rev-vdW-DF2 predicts that RhH(PF$_3$)$_4$(ads) → RhH(PF$_3$)$_3$(ads) + PF$_3$(ads) on P-covered Rh(111), initial P coverage 5.1 atoms nm⁻² (A = 1.57 nm²) has a stretched Rh-P bond length in the TS geometry (bond breaking) of 3.08 Å, an absolute value of the transition-state imaginary frequency, frozen slab of 57 cm-1, a net adsorbate charge at the transition state from Bader analysis of -0.08 e and a ZPVE correction to the forward barrier height of -0.05 eV.